| Formula | Case | Method | Remark | Thermodynamic transition level (+2/0) with respect to the valence band maximum of orthorhombic Hf$_{0.5}$Zr$_{0.5}$O$_{2}$ [eV] | (+2/0) thermodynamic charge transition level referenced to the conduction-band minimum of orthorhombic Hf$_{0.5}$Zr$_{0.5}$O$_{2}$, positive downward [eV] | +2/0 CTL referenced to the VBM of amorphous SiO$_{2}$ [eV] | (+2/0) charge transition level below the CBM of amorphous SiO$_{2}$ [eV] |
|---|---|---|---|---|---|---|---|
| Si_Hf substitutional defect near the interface of Hf$_{0.5}$Zr$_{0.5}$O$_{2}$(100) in its orthorhombic phase on amorphous SiO$_{2}$ | 6.3 Å from interface 1 on the orthorhombic Hf$_{0.5}$Zr$_{0.5}$O$_{2}$ side, site coordinated by 7 O | DFT-HSE06 | one site in one model; involves a charge at which the stack's own anions bond to each other; this method missed its lab check | 1.16 | 4.41 | 1.81 | 5.66 |